Within r2SCAN meta-GGA, N at the O position neighboring B at the Mg position in rock-salt magnesium oxide (net charge 0 e) (remark: such values missed their lab check, which had only other elements; the frozen core may make Mg's shifts 10 to 20% too large) is found to have an initial-state Mg 2p binding-energy shift from the perfect crystal (mean over 2 atoms 2.1 Å from the defect's centre) of 0.03 eV, an initial-state Mg 2p binding-energy shift from the perfect crystal (mean over 2 atoms 2.5 Å from the defect's centre) of -0.24 eV, an initial-state Mg 2p binding-energy shift from the perfect crystal (one atom 2.9 Å from the defect's centre) of 0.21 eV, an initial-state Mg 2p binding-energy shift from the perfect crystal (one atom 3.0 Å from the defect's centre) of 0.33 eV, an initial-state Mg 2p binding-energy shift from the perfect crystal (mean over 2 atoms 4.2 Å from the defect's centre) of 0.43 eV and an initial-state Mg 2p binding-energy shift from the perfect crystal (one atom 4.7 Å from the defect's centre) of -0.43 eV.